Calculated properties

Formula, System, Theory, Remark, Result
solid Os(C10H22N2)O2 (C10H22N2 has SMILES CC(C)(C)[N-]CC[N-]C(C)(C)C), "molecular crystal, space group Pbcn, 4 formula units per primitive cell", PBE0-D4//rev-vdW-DF2, the same calculation in rev-vdW-DF2 missed its lab check on differences between like compounds, E_sub (no ZPE or thermal corrections) 105.7 kJ mol⁻¹; ΔH_sub(298 K) 100.9 kJ mol⁻¹; D4 London dispersion contribution to the sublimation energy (no vibrations) 104.6 kJ mol⁻¹
solid Cu(C10H12NO)2 (C10H12NO has SMILES CC(C)N=c1cccccc1[O-]), "molecular crystal, space group P41212, 4 formula units per primitive cell", PBE0-D4//rev-vdW-DF2, the same calculation in rev-vdW-DF2 missed its lab check on differences between like compounds, E_sub (no ZPE or thermal corrections) 142.5 kJ mol⁻¹; ΔH_sub(298 K) 138.3 kJ mol⁻¹; D4 London dispersion contribution to the sublimation energy (no vibrations) 163.8 kJ mol⁻¹
sublimation 1/3 Ag3(C10H10F7N2)3(s) → AgC10F7H10N2(g) (C10H10F7N2 has SMILES CC(C)(C)c1cc(C(F)(F)C(F)(F)C(F)(F)F)n[n-]1), "molecular crystal, space group P21/c, 4 formula units per primitive cell, an ordered model of a disordered crystal", r2SCAN+rVV10//rev-vdW-DF2, the same calculation in rev-vdW-DF2 missed its lab check on differences between like compounds, E_sub (no ZPE or thermal corrections) 303.2 kJ mol⁻¹; ΔH_sub(298 K) estimated as ΔE_static − 2RT 298.2 kJ mol⁻¹